DFT results

B1 ZnO was studied in HSE06 hybrid DFT, where its calculated energy gap equals 2.40 eV. Experimentally, ZnO (hexagonal, P63mc) has a band gap of 3.3 eV. Within DFT (PBEsol), the (0 0 1) tetragonal Ta<sub>2</sub>NbC<sub>3</sub> surface [I4/mmm] (13.5 Å film) (remark: doubtful: it includes the strain energy of another functional's geometry) is found to have a surface energy per unit area of 1.81 J/m^2. A substitutional Zr impurity at the Sc site (Zr<sub>Sc</sub>) in rock-salt ScN (1 in 16) was studied in PET-OMAD-S (machine-learned potential), where its ΔE<sub>sub</sub> equals -0.30 eV. the (11-20) trigonal Al<sub>3</sub>P<sub>2</sub>As surface [P3m1] (9.9 Å film) was studied in AM05, where its electron affinity equals 4.47 eV. Within HSE06@PBE, a free-standing 2D crystal of monoclinic Bi<sub>3</sub>SbTe<sub>6</sub> [Pm] (1 layer) is found to have an electron affinity of 4.10 eV. Within HSE06@PBE, the (11-20) surface of h-MgO [P63/mmc] (5.3 Å film) is found to have a calculated direct gap E<sub>g</sub>,dir of 4.491 eV. Measurements on bulk MgO (rock salt, Fm-3m) find a band gap of 7.7 eV. A substitutional As impurity at the Sb site (As<sub>Sb</sub>) in tetragonal NbGeSb [P4/nmm] (1 in 8) was studied in DFT (PBE) (remark: doubtful: it includes the strain energy of another functional's geometry), where its ΔE<sub>sub</sub> equals -0.17 eV. Within DFT (PBEsol), InGaAl2O6 [P1] (remark: doubtful: it relaxed to a cell whose proportions differ from the given one's by over 8%) is found to have a CBM effective mass of 0.29 m_0. Within DFT (PBEsol), a substitutional B impurity at the C site (B<sub>C</sub>) (site 3 of 5) in trigonal SiC [P3m1] (1 in 20) is found to have a unit-cell parameter a of 3.086 Å, a lattice constant c of 12.69 Å, an average nearest-neighbor distance at the 4-coordinate dopant site of 1.947 Å and a relative change in volume per atom of 1.090 %. monoclinic HfZrH<sub>4</sub> [C2/m] was studied in LDA (VWN), where its mean density of states in a window of roughly ±0.4 eV centred on E<sub>F</sub> equals 0.229 states/eV per atom. cubic CoFe [Pm-3m] was studied in DFT (PBEsol), where its unit-cell parameter a equals 2.797 Å, its density equals 8.708 g cm⁻³, its ⟨d<sub>NN</sub>⟩ equals 2.422 Å and its minimum nearest-neighbour distance equals 2.422 Å. As measured, it has a = 2.855 Å (CsCl type (B2)) and a density of 8.23 g/cm³ (wairauite, calculated from X-ray cell). Within DFT (PBE), the (1 0 0) monoclinic CrMnB<sub>8</sub> surface [C2/m] (5.4 Å film) is found to have a mean density of states in a window of roughly ±0.2 eV centred on E<sub>F</sub> of 0.457 states/eV per atom, a spin polarization near E<sub>F</sub> of -13.57 % and a maximum local spin moment of 1.134 μB.